Calculated properties

HSE06 on r²SCAN geometries predicts that a Ga atom (bonded to 5 O; 3.36 Å from the defect) at an O vacancy (charge 0; the missing O was bonded to 2 In and 2 Zn; nearest metals Zn at 1.6 Å, Zn at 1.7 Å, In at 1.9 Å, In at 2.6 Å and Ga at 3.4 Å) in amorphous phase of In-Ga-Zn-O with 2:1:2 cation stoichiometry (remark: such values missed their lab check; a learned potential made the glass) has a quadrupole coupling C_Q of ⁷¹Ga of -13.4 MHz. harmonic transition-state theory on r²SCAN+rVV10//rev-vdW-DF2 predicts that the reaction Ru(chd)(CO)3* → Ru(cyclo[CH2CHCHCHCHCH])(CO)3* + H* on Ru(0001) precovered with 7.5 O per nm² (1.59 nm² cell, chd: 1,3-cyclohexadiene) (remark: the same calculation in rev-vdW-DF2 missed its lab check on clean surfaces' barriers; may be too fast, as any rise to the separated fragments isn't counted) has a log10 of the forward rate constant in s⁻¹ (200 °C) of 4.4, a log10 of the forward rate constant in s⁻¹ (300 °C) of 6.2, a log10 of the forward rate constant in s⁻¹ (400 °C) of 7.5 and a log10 of the reaction probability per collision from the gas (300 °C, if the layer doesn't block it) of 0.0. ωB97X-D3(BJ) gives the gas-phase silylation reaction BCl3 + SiHCl3 → BCl2SiCl3 + HCl an activation entropy at 298 K and 1 bar (from separated reactants, singlet path) of -158.5 J/(mol K) and a zero-point contribution to the activation enthalpy (from separated reactants, singlet path) of -5.8 kJ/mol. HSE06 hybrid DFT predicts that zincblende Ge0.5Si0.5 (ordered approximant) has an on-site force constant of Ge (in any direction) of 13.1 eV/Å². r2SCAN meta-GGA predicts that a vanadium dopant on a hafnium site in monoclinic hafnium oxide (net magnetization 2 μB (q = -1), 3 μB (q = -2)) (remark: such energies were too low in their lab check) has a vertical photoionization energy (electron release from charge -2) of 1.64 eV. PBE0-D3(BJ)/SMD//B3LYP-D4 with no outer waters gives the aqueous ligand exchange [La(H2O)9]³⁺ + C2H6O7P2²⁻ → [La(C2H6O7P2)(H2O)6]⁺ + 3 H2O (ligand, in any protonation state: 1-hydroxyethane-1,1-diphosphonate) (remark: the same calculation in ωB97M-V/SMD missed its lab check; the method's mean absolute error on like measurements is 8.8 log units) a log10 of the binding constant at 25 °C of 15.2. r²SCAN+rVV10 gives a surface Mo atom (bonded to 10 Mo, and to 2 C and Ru of the adsorbate; 0.1 Å above the adsorbate-free surface's top heavy atom; one of 2 alike) beside intact adsorbed RuCp2 on bare Mo(110) surface (at a coverage of 0.89/nm²) (remark: partly dissociated, with a bond stretched by over 18%) a shortest bond length Mo-Mo of 2.72 Å, a longest bond length Mo-Mo of 3.18 Å, a shortest bond length Mo-C (to the adsorbate) of 2.39 Å, a longest bond length Mo-C (to the adsorbate) of 2.42 Å and a bond length Mo-Ru (to the adsorbate) of 2.81 Å. transition-state theory on r²SCAN+rVV10 gives the reaction [CH3O]* + Ru(EtCp)2 → EtCp* + [CH3O]Ru(EtCp) (Ru(EtCp)2 = bis(ethylcyclopentadienyl)ruthenium) at a full inhibitor layer of trimethoxy(propyl)silane (bound by Si(nPr)(OMe)3 → SiC5H13O2* + CH3O*; 1.7 per nm²), less one molecule per cell, on bare TiN(100) (1.78 nm² cell, gas at 10 Pa) (remark: not checked against measurements; an unconfirmed saddle; its electronic state is in doubt; with estimated vibrations) a log10 of the net rate per site in s⁻¹, ignoring competing reactions (150 °C) of -26.4, a log10 of the net rate per site in s⁻¹, ignoring competing reactions (250 °C) of -20.8 and a log10 of the net rate per site in s⁻¹, ignoring competing reactions (350 °C) of -17.0. harmonic transition-state theory on rev-vdW-DF2 predicts that the reaction Al(Me-amd)(CH3)2* → Al(CH3)2* + Me-amd* on Cu(111) (Me-amd: N,N'-dimethylacetamidinate) (remark: this method missed its lab check on barriers) has a log10 of the forward rate constant in s⁻¹ (200 °C) of 8.8, a log10 of the forward rate constant in s⁻¹ (300 °C) of 9.7, a log10 of the forward rate constant in s⁻¹ (400 °C) of 10.4, a log10 of the backward rate constant in s⁻¹ (300 °C, per site at unit coverages) of 11.8 and a log10 of the reaction probability per collision from the gas (300 °C) of -2.9. PBE0-D3(BJ) gives the gas-phase reaction ZnF(OH) → Zn(OH) + F a Zn-F distance to the leaving ligand in the reactant of 1.725 Å, a total Wiberg-Mayer bond order to the leaving ligand of 0.38, a relaxed force constant of the bond that breaks of 419 N/m, a Bader charge on the leaving ligand in the reactant of -0.70 e and an electronic dissociation energy to unrelaxed fragments of 505 kJ/mol. r2SCAN meta-GGA gives an O atom (neighbours Zn at 1.95 Å (which has 3 O), In at 2.06 Å (4 O), In at 2.12 Å (5 O); 2.58 Å from the defect) at interstitial H (charge -1; as H on metal; nearest metals Zn at 1.6 Å, In at 2.1 Å, In at 2.3 Å, Zn at 2.6 Å and Zn at 3.1 Å) in amorphous In-Zn oxide (In:Zn = 1:1) (remark: not checked against measurements; a learned potential made the glass; usually not the lowest form at this charge; includes a lasting rearrangement of the glass; without the cell's charged background, about 0.2 eV higher per unit of positive charge; with the core hole its sign may differ) an initial-state O 1s binding-energy shift (relative to its element's mean in the defect-free film) of -0.40 eV and an initial-state O 1s binding-energy shift (relative to the same atom without the defect) of -0.48 eV. r²SCAN on r²SCAN+rVV10 geometries predicts that a surface Co atom (bonded to H and 7 Si; 0.6 Å below the adsorbate-free surface's top heavy atom) beside reacted SiH3(NiPr2) (split into C6H16NSi (on Co and Si) and H (on Co and Si)) on clean Si-Co-Si trilayer-terminated CoSi2(111) (at a coverage of 0.91/nm²) (remark: other products may be lower) has a Bader charge of Co (ground state) of -0.95 e and a Bader charge of Co (with the core hole, counting its charge) of -0.68 e. r2SCAN meta-GGA predicts that an O atom (neighbours Ga at 1.84 Å (which has 4 O), Ga at 1.91 Å (4 O), Zn at 2.15 Å (4 O); 1.6 Å from the defect) at an O vacancy (charge +1; the missing O was bonded to 3 Ga; nearest metals Ga at 1.6 Å, Ga at 2.0 Å, Ga at 2.1 Å, Zn at 3.1 Å and Ga at 3.1 Å) in amorphous Ga-Zn oxide (Ga:Zn = 5:1) (remark: not checked against measurements; a learned potential made the glass; this form is never the stable one in HSE06) has an isotropic ¹⁷O hyperfine coupling of -51.5 MHz, a principal ¹⁷O hyperfine value (smallest in size) of -41.7 MHz, a principal ¹⁷O hyperfine value (middle in size) of -42.1 MHz and a principal ¹⁷O hyperfine value (largest in size) of -70.8 MHz. r²SCAN with spin–orbit coupling + Boltzmann transport with a constant mean free path gives Ni2In3 in P-3m1 (cell and coordinates from the r²SCAN meta-GGA) (remark: the same calculation in r2SCAN missed its lab check) an ordinary weak-field Hall coefficient at 295 K (negative if electron-like) (field along a) of 1.72 ×10⁻¹⁰ m³/C, an ordinary weak-field Hall coefficient at 295 K (negative if electron-like) (field along c) of 3.23 ×10⁻¹⁰ m³/C and an ordinary weak-field Hall coefficient at 295 K (negative if electron-like) (averaged over directions) of 2.22 ×10⁻¹⁰ m³/C. ωB97M-V//ωB97X-D3(BJ) gives gaseous Hf(SiMe3)(OMe)3 (name: trimethoxo(trimethylsilyl)hafnium) (remark: not checked against measurements; the ion is at best metastable; a dipole-bound anion wouldn't show in this basis) an adiabatic electron affinity of -0.38 eV. optB88-vdW on rev-vdW-DF2 geometries gives an ordered monolayer of the thiol C8H18S (R-SH → RS* + ½ H2, R = octyl) on clean rhodium (111) surface (5.36 molecules/nm², 1 per cell) (remark: not checked against measurements) a reaction energy per molecule (from the uncoated surface and the gas, negative if favourable) of -2.63 eV. HISS gives a Si dangling bond (backed by two Si and one O) with added H near the interface of HfO2/SiO2 on Si(001) (model 2) (at a depth of 0.6 Å in Si, measured from interface 1 between its upper (001) face and SiO2) (remark: one site in one model; shallow levels aren't counted; a lower structure may be missing) a stable charge across the gap of Si of 0.00 e. B2GP-PLYP-D3(BJ)//ωB97X-D3(BJ) predicts that the gas-phase dissociative ionization e⁻ + PMe2(NHMe) → PMe(NHMe) + CH3⁺ + 2 e⁻ (remark: not checked against measurements) has a thermochemical threshold energy at 0 K of 12.61 eV. r2SCAN meta-GGA predicts that an O atom (bonded to 3 Ga; 3.74 Å from the defect) at interstitial H (charge +1; as a hydroxyl; nearest metals Ga at 2.3 Å, Zn at 2.5 Å, Ga at 2.5 Å, Ga at 2.5 Å and Zn at 2.8 Å) in amorphous In-Ga-Zn oxide (In:Ga:Zn = 1:4:1) (remark: not checked against measurements; a learned potential made the glass; without the cell's charged background, about 0.2 eV higher per unit of positive charge; with the core hole its sign may differ) has an initial-state O 1s binding-energy shift (relative to its element's mean in the defect-free film) of 0.45 eV and an initial-state O 1s binding-energy shift (relative to the same atom without the defect) of -0.04 eV. PBEsol ΔSCF on r²SCAN+rVV10 geometries predicts that a Si atom (in SiH3; bonded to 3 H, and to 3 Co of the surface) of reacted SiH4 (split into SiH3 (on Co) and H (on Co)) on bare Co(0001) (coverage 1.19 per nm²) (remark: its lab check passed, but had no case like this; other products may be lower) has a core-level Si 2p3/2 binding energy (from the Fermi level, calibrated to one measured line) of 99.76 eV. r²SCAN-D4//rev-vdW-DF2 predicts that solid Zn(C9H16NO)2 (C9H16NO has SMILES CCCCN=C(C)C=C(C)[O-]) (molecular crystal, SG P-1, 2 f.u./primitive cell) (remark: the same calculation in rev-vdW-DF2 missed its lab check on differences between like compounds; melting and decomposition are ignored; this method overstates metal-organics' vapor pressures, on average over tenfold) has a log10 of the vapor pressure in Pa (25 °C) of -3.5, a log10 of the vapor pressure in Pa (125 °C) of 2.2, a log10 of the vapor pressure in Pa (175 °C) of 4.1, a log10 of the vapor pressure in Pa (225 °C) of 5.6 and a sublimation temperature at a vapor pressure of 1 Torr of 395 K. r²SCAN on HSE06 geometries predicts that a complex of an aluminum dopant on a silicon site and a carbon dopant on a silicon site in α-quartz silica (charge 0, spin 1/2, about C1 symmetry, nucleus: Si with 4 O at 1.60 to 1.66 Å, 1.66 Å from the atom with the most spin) (remark: the isotropic part lacks core polarization) has an isotropic ²⁹Si hyperfine coupling a of 40.0 MHz and an axial ²⁹Si hyperfine coupling b (A∥ = a + 2b) of -0.61 MHz. PBEsol on HSE06 geometries gives a copper dopant on a titanium site in antiferrodistortive strontium titanate (charge -1, spin 1, about C1 symmetry, nucleus: Ti with 6 O at 1.87 to 2.04 Å, 3.85 Å from the atom with the most spin, mean of 3 alike) (remark: not checked against measurements; some of the distortion may be the host's own) a quadrupole coupling eQVzz/h of ⁴⁷Ti of 3.84 MHz. HSE06 hybrid DFT predicts that a complex of a nitrogen dopant on an oxygen site and a gallium monovacancy in monoclinic gallium oxide (charge +3, spin 1/2, on the Ga site with 4 O at a mean 1.84 Å and the O site with 3 Ga at a mean 1.91 Å, about Cs symmetry, nucleus: N with 3 O at 1.32 to 1.33 Å, part of the defect and with the most spin) has a principal ¹⁴N hyperfine value (smallest in size) of 91.8 MHz, a principal ¹⁴N hyperfine value (middle in size) of 92.5 MHz, a principal ¹⁴N hyperfine value (largest in size) of 186 MHz and a core-polarization part of the isotropic ¹⁴N hyperfine coupling of -28.9 MHz.